DFT results

[rev-vdW-DF2//r²SCAN+rVV10] a-SiO2 in the dried state (surface concentration of free OH: 1.4/nm²) with Si sites that are strained and exposed, reaction PH2(tBu) → PH2* + tBu* (opening one of the surface's Si-O bonds; PH2(tBu) = (tert-butyl)phosphine), 1.45 nm² surface unit cell (remark: r2SCAN+rVV10 missed its lab check on barriers; one patch of a glass that a learned potential made; the slab has a lower form): activation barrier from the adsorbed state = 1.93 eV, ΔE‡ relative to the separated reactants = 0.75 eV